First-principles data

compound & space group & method & result \\
\hline
Mg-Zn-Ga-Al compound MgZnGaAl2 & I4mm & r²SCAN & first-neighbor distance r(Zn–Ga) 2.38 Å; first-neighbor distance r(Zn–Al) 2.56 Å; first-neighbor distance r(Mg–Zn) 3.03 Å \\
Y2NiS (yttrium nickel sulfide) & Cmcm & r²SCAN & shortest Ni–Ni bond length 2.46 Å; first-neighbor distance r(Y–S) 2.74 Å \\
Rb3AgMo2O8 (rubidium silver molybdenum oxide) & P-3m1 & r²SCAN & first-neighbor distance r(Mo–O) 1.75 Å; first-neighbor distance r(Ag–O) 2.47 Å; first-neighbor distance r(Rb–O) 2.72 Å \\
Mg2Rh2Ge (magnesium rhodium germanide) & P4/mbm & r²SCAN & first-neighbor distance r(Rh–Ge) 2.38 Å; first-neighbor distance r(Mg–Rh) 2.69 Å \\
CsNpI4 (cesium neptunium iodide) & C2/c & r²SCAN+U & first-neighbor distance r(Np–I) 3.03 Å; first-neighbor distance r(Cs–I) 3.78 Å \\
Mg4Ir2Au & I4/mmm & r²SCAN & first-neighbor distance r(Mg–Au) 2.71 Å; first-neighbor distance r(Mg–Ir) 2.71 Å \\
Co-Ga-Al compound CoGa2Al & Cmcm & r²SCAN & first-neighbor distance r(Co–Ga) 2.44 Å; first-neighbor distance r(Co–Al) 2.49 Å \\
Lu-Os compound LuOs2 & P63/mmc & r²SCAN & shortest Os–Os bond length 2.53 Å; first-neighbor distance r(Lu–Os) 3.07 Å \\
NaAg7Cl12 & Im-3 & r²SCAN & first-neighbor distance r(Ag–Cl) 2.52 Å; first-neighbor distance r(Na–Cl) 3.50 Å \\
C4H13Na5O16P2 & C2/c & r²SCAN+rVV10 & first-neighbor distance r(H–O) 0.98 Å; first-neighbor distance r(H–C) 1.09 Å; first-neighbor distance r(C–O) 1.26 Å; first-neighbor distance r(P–O) 1.50 Å; first-neighbor distance r(Na–O) 2.26 Å \\
NaNb3Cl8 (sodium niobium chloride) & R-3m & r²SCAN & first-neighbor distance r(Nb–Cl) 2.45 Å; first-neighbor distance r(Na–Cl) 2.77 Å \\
Nb-W-Mo compound Nb6WMo5 & Immm & r²SCAN & first-neighbor distance r(Nb–Mo) 2.78 Å; first-neighbor distance r(Nb–W) 2.79 Å \\
LaRhPdSn2 & P4/nmm & r²SCAN & first-neighbor distance r(Pd–Sn) 2.63 Å; first-neighbor distance r(Rh–Sn) 2.63 Å; first-neighbor distance r(La–Sn) 3.44 Å \\
PbU4O12 (lead uranium oxide) & C2/m & r²SCAN+U & first-neighbor distance r(U–O) 1.96 Å; first-neighbor distance r(Pb–O) 2.67 Å \\
Sr2CoF6 & P21/c & r²SCAN+U & first-neighbor distance r(Co–F) 1.99 Å; first-neighbor distance r(Sr–F) 2.46 Å \\
Ti-V-Ga compound TiV2Ga2 & P4/mbm & r²SCAN & shortest Ga–Ga bond length 2.46 Å; first-neighbor distance r(V–Ga) 2.51 Å; first-neighbor distance r(Ti–Ga) 2.67 Å \\
Zr2Cu2Ga & Immm & r²SCAN & shortest Cu–Cu bond length 2.41 Å; first-neighbor distance r(Cu–Ga) 2.45 Å; first-neighbor distance r(Zr–Cu) 2.79 Å \\
SrGaGe (strontium gallium germanide) & P3m1 & r²SCAN & first-neighbor distance r(Ga–Ge) 2.50 Å; first-neighbor distance r(Sr–Ga) 3.26 Å \\
Sr3Mn2FeO9 & P-3m1 & r²SCAN+U & first-neighbor distance r(Mn–O) 1.87 Å; first-neighbor distance r(Fe–O) 1.98 Å; first-neighbor distance r(Sr–O) 2.72 Å \\
FrPdF5 (francium palladium fluoride) & Imma & r²SCAN & first-neighbor distance r(Pd–F) 1.90 Å; first-neighbor distance r(Fr–F) 3.03 Å \\
2H-LiTaS2 & - & r²SCAN & first-neighbor distance r(Ta–S) 2.49 Å; first-neighbor distance r(Li–S) 2.55 Å \\
Hf-V-Co compound HfVCo4 & F-43m & r²SCAN & shortest Co–Co bond length 2.38 Å; first-neighbor distance r(Hf–Co) 2.80 Å; first-neighbor distance r(V–Co) 2.80 Å \\
C16H21BrO & P21 & r²SCAN+rVV10 & first-neighbor distance r(C–H) 1.08 Å; first-neighbor distance r(C–O) 1.36 Å; shortest C–C bond length 1.39 Å; first-neighbor distance r(C–Br) 1.91 Å \\
Ca2AuN (calcium gold nitride) & R-3m & r²SCAN & first-neighbor distance r(Ca–N) 2.43 Å; first-neighbor distance r(Ca–Au) 3.11 Å \\
AgZnAl & Imm2 & r²SCAN & first-neighbor distance r(Ag–Al) 2.70 Å; first-neighbor distance r(Ag–Zn) 2.70 Å \\
Cu8Zn2Si (copper zinc silicide) & C2/m & r²SCAN & first-neighbor distance r(Cu–Si) 2.47 Å; first-neighbor distance r(Cu–Zn) 2.50 Å; shortest Cu–Cu bond length 2.51 Å \\
Co5Ni2Rh & Pmmn & r²SCAN & first-neighbor distance r(Co–Ni) 2.45 Å; shortest Co–Co bond length 2.46 Å; first-neighbor distance r(Ni–Rh) 2.51 Å \\
RbMg4Mn6O15 (rubidium magnesium manganese oxide) & Im-3m & r²SCAN+U & first-neighbor distance r(Mn–O) 1.92 Å; first-neighbor distance r(Mg–O) 2.09 Å; first-neighbor distance r(Rb–O) 3.16 Å \\
MnSnSe4 (manganese tin selenide) & P2/m & r²SCAN+rVV10 & first-neighbor distance r(Mn–Se) 2.52 Å; first-neighbor distance r(Sn–Se) 2.68 Å \\
Ti-Rh-Zn compound Ti4Rh5Zn & P4/mmm & r²SCAN & first-neighbor distance r(Ti–Rh) 2.60 Å; first-neighbor distance r(Rh–Zn) 2.66 Å \\
Nb4WSi3 (niobium tungsten silicide) & I4/mcm & r²SCAN & shortest Si–Si bond length 2.53 Å; shortest W–W bond length 2.53 Å; first-neighbor distance r(W–Si) 2.60 Å; first-neighbor distance r(Nb–Si) 2.65 Å \\
BaGeTeO6 & P-31c & r²SCAN & first-neighbor distance r(Ge–O) 1.91 Å; first-neighbor distance r(Te–O) 1.93 Å; first-neighbor distance r(Ba–O) 2.70 Å \\